{"compound": "TiErGe", "space_group": "P4/nmm, tetragonal", "method": "r²SCAN", "number of 5d electrons per erbium atom in filled states": 2.1, "barycentre of the filled part of the Er 5d band referenced to the Fermi energy [eV]": -1.99, "number of 3d electrons per titanium atom in filled states": 2.9, "barycentre of the filled part of the Ti 3d band referenced to the Fermi energy [eV]": -1.38, "number of 4s electrons per germanium atom in filled states": 1.3, "barycentre of the filled part of the Ge 4s band referenced to the Fermi energy [eV]": -8.71}
{"compound": "Sn2InSe3", "space_group": "Immm, orthorhombic", "method": "r2SCAN+rVV10", "number of 5s electrons per indium atom in filled states": 1.5, "barycentre of the filled part of the In 5s band referenced to the Fermi energy [eV]": -4.40, "number of 5p electrons per indium atom in filled states": 1.4, "number of 5s electrons per tin atom in filled states": 1.9, "barycentre of the filled part of the Sn 5s band referenced to the Fermi energy [eV]": -6.22, "number of 5p electrons per tin atom in filled states": 1.8}
{"compound": "Rb2CaH2F2", "space_group": "I4/mmm", "method": "r²SCAN", "number of 4p electrons per rubidium atom in filled states": 6.0, "mean energy of the filled rubidium 4p states measured from the valence band edge [eV]": -9.80, "number of 1s electrons per hydrogen atom in filled states": 1.6, "mean energy of the filled hydrogen 1s states measured from the valence band edge [eV]": -0.50, "number of 2p electrons per fluorine atom in filled states": 5.8, "mean energy of the filled fluorine 2p states measured from the valence band edge [eV]": -2.93}
{"compound": "Al2CuO4 spinel", "method": "r²SCAN", "number of 3d electrons per copper atom in filled states": 9.2, "barycentre of the filled part of the Cu 3d band referenced to the Fermi energy [eV]": -2.30, "number of 3p electrons per aluminum atom in filled states": 0.7, "barycentre of the filled part of the Al 3p band referenced to the Fermi energy [eV]": -4.92, "number of 2p electrons per oxygen atom in filled states": 5.2, "barycentre of the filled part of the O 2p band referenced to the Fermi energy [eV]": -4.02}